Calculated properties

[PBEsol] TiSbP₃ [Pm]: density = 4.794 g/cm³, mean distance to the nearest neighbour = 2.364 Å, lattice constant a = 5.340 Å, lattice constant b = 3.226 Å, lattice constant c = 5.727 Å, β of the conventional cell = 112.8 °
[HISS] Zr2ZnN [Cmcm], (100) surface, 6.5 Å film: calculated band gap = 0.00 eV
[PBEsol] FeScC₂ [P4/nmm], substitutional Ni on the Fe site (NiFe), 1 in 8: density of states within about 0.4 eV of the Fermi level = 0.468 states/eV per atom, spin polarisation near the Fermi level = -32.63 %, net spin moment of the cell = 4.699 μB, largest spin moment on one atom = 1.210 μB
[HSE12] Ni₅PdMn₄ [Pmmm] (remark: doubtful: it relaxed to a cell whose proportions differ from the given one's by over 8%): volume = 13.2 Å³ per atom
[r²SCAN] BaMnS2O8 [P321], neutral O vacancy (4-fold site), 36-atom cell: net spin moment of the cell = 15 μB, largest spin moment on one atom = 4.411 μB
[HSE06] FeTaTi₂ [P4/mmm]: density of states within about 0.2 eV of the Fermi level = 0.566 states/eV per atom, mean Fermi velocity = 4.224 10⁵ m/s
[PBEsol] Al₂Cu₄TiSc [Fddd], neutral Cu vacancy (VCu), 32-atom cell: density of states within about 0.4 eV of the Fermi level = 0.349 states/eV per atom
[r2SCAN+rVV10] NiPd₅(10-10) surface [R32], 8.1 Å film: work function = 4.69 eV
[r²SCAN] Sn₄MoS₁₀ [C2/m], isolated sheet, 2 layers: calculated band gap = 0.00 eV
[r²SCAN] dititanium carbide [I4₁/amd], substitutional Si on the C site (SiC), 1 in 8: lattice constant a = 6.169 Å, lattice constant c = 8.823 Å, mean distance from the doped site to its 6 nearest neighbours = 2.368 Å, change in volume per atom = 4.806 %
[r²SCAN] YSr₄Se₅ [I4/m], neutral Se vacancy (VSe) (next to 4 Sr and 2 Y), 30-atom cell, from the pure elements: formation energy = 5.04 eV
[r²SCAN] BiScS₃ [P2₁/m], substitutional P on the S site (PS) (next to 3 Bi), 1 in 24: substitution energy = 2.14 eV
[HISS] BiPd₃ [Pmma], neutral Pd vacancy (VPd) (site 2 of 4), 32-atom cell: density of states within about 0.4 eV of the Fermi level = 0.339 states/eV per atom
[r²SCAN] two-layer pseudowollastonite (calcium metasilicate), substitutional Sb on the Si site (SbSi) (site 1 of 2), 1 in 6: calculated gap between filled and empty levels = 1.206 eV
[PBEsol] Sn₃Pd₃Mg₂ [P6₃/mcm]: density of states within about 0.4 eV of the Fermi level = 0.334 states/eV per atom
[PET-OMat-S (machine-learned potential)] TaPd3 [P21/m], Cu substituting for Pd (site 4 of 4), 1 in 24: substitution energy = 0.79 eV